Simulation summary

1. CuNiFe2Cr8S16 in R3m: DFT (r2SCAN) Cu magnetic moment -0.11 μ_B, Ni magnetic moment -1.10 μ_B
2. Fe4Ge in P-1: DFT (r2SCAN) Ge magnetic moment -0.08 μ_B
3. EuAl2AmO6 in Imm2: DFT (r2SCAN) Eu magnetic moment 6.16 μ_B, Am magnetic moment 5.32 μ_B
4. RhPd2 in I4/mmm: DFT (r2SCAN) Rh magnetic moment 1.31 μ_B, Pd magnetic moment 0.50 μ_B
5. Cs4PuF7 in C2/m: DFT (r2SCAN) Pu magnetic moment 4.34 μ_B
6. CaEu2V2O8 in R-3m: DFT (r2SCAN) Eu magnetic moment 6.55 μ_B, V magnetic moment 0.14 μ_B
7. PuCm2O6 in P-3m1: DFT (r2SCAN) Pu magnetic moment 2.95 μ_B, μ_Cm 6.12 μ_B
8. Co7Pd in P-6m2: DFT (r2SCAN) Pd magnetic moment 0.32 μ_B